Computed values

According to r2SCAN ΔSCF on r2SCAN+rVV10 geometries, an N atom (in C4H12HfN2; bonded to 2 C and Hf; one of 2 alike) of the adsorbed product of the step N-H* + N-Hf(NMe2)3* → (N)2Hf(NMe2)2* + HNMe2 (earlier: Hf(NMe2)4 binds at N-H and loses NMe2 as HNMe2) on (0001) face of beta-Si₃N₄ bearing 6.0 NH₂ and 6.0 NH species per square nanometre (θ = 0.67 nm⁻²) (remark: its lab check passed, but had no case like this; the product may have lower forms) has a core-level N 1s binding energy (from the vacuum level of the adsorbate-free surface, calibrated to one measured line) of 401.63 eV, a core-level N 1s binding-energy shift (relative to the substrate's own line) of 1.21 eV, an initial-state part of the N 1s shift (relative to the substrate's own line) of 0.84 eV and a final-state (screening) part of the N 1s shift (relative to the substrate's own line) of 0.37 eV. According to HSE06 ΔSCF on r2SCAN+rVV10 geometries, an N atom (in C8H26N4Sn; bonded to 2 C and Sn; one of 2 alike) of reacted Sn(NMe2)4 (turned into C8H26N4Sn (with H2 from the slab, on O)) on α-quartz SiO2(0001) with 9.7 geminal silanols per nm² (coverage 0.70 per nm²) (remark: its lab check passed, but had no case like this; other products may be lower) has a core-level N 1s binding energy (from the vacuum level of the adsorbate-free surface, calibrated to one measured line) of 404.26 eV.